Simulation summary

α-PbO2-type calcium chloride by r2SCAN+rVV10 → G 11.8 GPa, Young's modulus (Y) 31.7 GPa, Poisson's ratio 0.34, mass density 2.26 g cm⁻³, incompressibility K 33.6 GPa, universal elastic anisotropy index 0.73; vs experiment: CaCl2 (Pnnm): density = 2.15 g/cm³ (given as specific gravity)